Computed values

formula & method & r(Mo-S), leaving ligand, reactant geometry [angstrom] & total bond order to the leaving ligand (Wiberg-Mayer analysis) & relaxed stretching force constant of the bond being broken [N/m] & Bader fragment charge of the leaving ligand before dissociation [e] & D_e (frozen fragment geometries) [kJ mol⁻¹] \\
\hline
gas-phase reaction MoCl5(SMe2) → MoCl5 + Me2S & PBE0-D3(BJ) & 2.644 & 0.40 & 71 & 0.21 & 143 \\